First-principles data

According to SCAN, Cu_Zn in Mn2ZnSe4 in No. 141 (on 1 of 4 sublattice sites) has a density of states within about 0.4 eV of the Fermi level of 0.344 states/eV per atom, a spin polarisation near the Fermi level of 97.89 %, a net spin moment of the cell of 31 μB and a largest spin moment on one atom of 3.994 μB.

At the DFT-PBE level, a (110)-oriented surface of half-Heusler NiLuSb in No. 216 (film thickness 4.4 Å) shows an ionization energy of 3.4 eV.

At the DFT-r2SCAN level, neutral Va_Zr in AlZr2N MAX phase (32-site supercell, all Δμ = 0 relative to the elemental phases) (remark: doubtful: it includes the strain energy of another functional's geometry) shows a formation energy of 3.6 eV.

According to DFT (LDA), neutral Se_i in Sn2Zr2S7Se in No. 8 (24-site supercell, all Δμ = 0 relative to the elemental phases) (remark: doubtful: it includes the strain energy of another functional's geometry) has a formation energy of 0.2 eV.

According to DFT (LDA), P substituting for Se in wurtzite ZnSe in P63mc (under +2% of biaxial strain in the (0001) plane, 1 in 18) (remark: doubtful: it includes the strain energy of another functional's geometry) has a substitution energy of 2.0 eV.

According to HSE03, Sb_Ge in a sheet of germanium monosulfide (12.5% Sb doping) has a computed widest gap near the Fermi level of 0.733 eV and a computed gap between filled and empty levels of 0.000 eV.

At the PET-OMAD-S (machine-learned potential) level, NbHf6N7 in No. 166 shows a bulk modulus of 256 GPa.

According to DFT-PBE, neutral Te_Cd (site 3 of 8) in Cd8S4Se3Te in No. 6 (supercell of 32 atoms) has a mean outward shift of the defect site's first shell of neighbours of 0.132 Å and a largest shift of a host atom of 0.307 Å.

At the DFT-PBE level, a (11-20)-oriented surface of Ga2PAs in No. 160 (film thickness 7.8 Å) shows an ionization energy of 5.0 eV.

According to DFT-PBE, the (110) surface of SrAg2 in Imma (10.1 Å film) (remark: doubtful: it includes the strain energy of another functional's geometry) has a surface energy of 0.9 J/m².

At the DFT-PBEsol level, a sheet of Mo2WS3Te3 (remark: doubtful: it includes the strain energy of another functional's geometry) shows a formation energy of -0.5 eV per atom.

At the PET-OMat-S+D3(BJ) (machine-learned potential) level, a neutral Ge vacancy in Mg2GeHfO6 in R3 (40-atom cell, from the pure elements) shows a formation energy of 10.5 eV.